Simulation summary

* InGaZnO4 (amorphous), O atom (bonded to 2 In and 1 Ga at 1.83 to 2.18 Å), defect-free, melt-quenched sample 8: LAK on r²SCAN geometries (remark: such values missed their lab check; a learned potential made the glass) ¹⁷O C_Q 5.30 MHz